{"compound": "Ga dangling bond (backed by three As) with added F near the interface of Al2O3 on In0.5Ga0.5As(110)", "system": "0.8 Å into the In0.5Ga0.5As from interface 2, the lower (110) face of In0.5Ga0.5As against Al2O3", "method": "HISS", "remark": "one site in one model; shallow levels aren't counted; a lower structure may be missing; a nearby site is lower; a lower state of another sort isn't counted", "thermodynamically stable charge state for all Fermi levels in the In₀.₅Ga₀.₅As gap [e]": 0.00}